Simulation summary

Formula; Symmetry; expt.; Method; Formation energy [eV atom⁻¹]
FeNi5Al2; No. 55; -; r²SCAN; -0.40
Nb6Co16Ge7; No. 225; -; r²SCAN; -0.21
Rb16K7CrRh8Cl48; No. 1; -; HSEsol; -1.64
Sr16Ni15RhO48; No. 8; -; r2SCAN+U; -1.87
Mg2Ru3O8; No. 12; -; r²SCAN; -1.64
ordered LiMg0.5Zn0.5; No. 216; -; r²SCAN; -0.12
W2O5; P2/m; W2O5 (phase not stated): formation enthalpy -1410 kJ/mol (298 K); r2SCAN+U+rVV10; -2.08
BaGa2SiSe6; No. 1; -; r2SCAN+rVV10; -1.05